{"formula": "V3Au2", "sg": "I4/mmm", "case": "(110) surface, 8.6 Å film", "xc": "HISS", "computed energy gap [eV]": 0.00}
{"formula": "trigonal sodium strontium tantalum oxide (NaSr2Ta3O9)", "sg": "P-3m1", "case": "neutral Na on the Ta site (Na_Ta) (site 1 of 2), 45-atom cell", "xc": "DFT-r2SCAN", "mean outward NN displacement Δr around the defect [Å]": 0.152, "maximum host-atom displacement [Å]": 0.413}
{"formula": "orthorhombic As1 Cu1 In2 Te2", "sg": "F222", "xc": "DFT-r2SCAN", "lattice parameter a [Å]": 6.193, "lattice constant b [Å]": 6.194, "cell parameter along the c axis [Å]": 18.59, "density [g/cm^3]": 5.806, "⟨dNN⟩ [Å]": 2.619, "average distance from Cu to its 4 nearest neighbors [Å]": 2.583}
{"formula": "CaScTiPt2", "sg": "I-4m2", "case": "Nb substituting for Sc, 1 in 5", "xc": "DFT-HSE06", "substitution energy [eV]": 1.23}